The (01-12) surface of delafossite CuRhO2 (space group R-3m) was studied in r²SCAN+U, where its E_surf equals 1.18 J/m2.
The (001) surface of orthorhombic LaSbTe3 (space group Pnma, orthorhombic) was studied in r²SCAN+rVV10, where its E_surf equals 0.40 J/m2.
Within r²SCAN+U, the (20-1) surface of Bi2MnTiO6 (space group P1) is found to have an E_surf of 0.67 J/m2.
The (0001) surface of rhombohedral ScInSe2 (space group R-3m, rhombohedral) was studied in DFT-r2SCAN, where its E_surf equals 0.09 J/m2.
The (311) surface of monoclinic V3W6Mo2 (space group C2/m, monoclinic) was studied in DFT-r2SCAN, where its E_surf equals 3.32 J/m2.
Within DFT-r2SCAN, the (210) surface of cubic Mn2TiGe (space group Fm-3m, cubic) is found to have an E_surf of 1.57 J/m2.
The (321) surface of cubic LiBa4Ir3N6 (space group Im-3m, cubic) was studied in DFT-r2SCAN (remark: may be polar), where its E_surf equals 0.84 J/m2.
Within DFT-r2SCAN, the (501) surface of orthorhombic MgGa3GeN5 (space group C2221, orthorhombic) is found to have an E_surf of 2.04 J/m2.
Within DFT-r2SCAN, the (31-2) surface of monoclinic Zr2CuGa3 (space group Cm, monoclinic) is found to have an E_surf of 1.67 J/m2.
Within DFT-r2SCAN, the (20-1) surface of monoclinic Sn23O44 (space group P2/m, monoclinic) is found to have an E_surf of 1.13 J/m2.
The (210) surface of tetragonal BiAl2Se4 (space group P4/nnc, tetragonal) was studied in r²SCAN+rVV10, where its E_surf equals 0.43 J/m2.
Within DFT-r2SCAN, the (01-14) surface of NaYCd2S4 (space group P-3m1) is found to have an E_surf of 0.55 J/m2.
The (101) surface of Lu2O2(SO4) (space group C2/c) was studied in DFT-r2SCAN, where its E_surf equals 0.82 J/m2.
Within DFT-r2SCAN, the (112) surface of TiFeRuSi (space group P4/nmm) (no spin) is found to have an E_surf of 2.80 J/m2.
Within r²SCAN+U, the (001) surface of MgNiTiO(PO4)2 (space group Pnma) is found to have an E_surf of 1.04 J/m2.
The (321) surface of cubic Sn4Bi3 (space group I-43d, cubic) was studied in r²SCAN+rVV10 (remark: perhaps lowered by a distortion), where its E_surf equals 0.47 J/m2.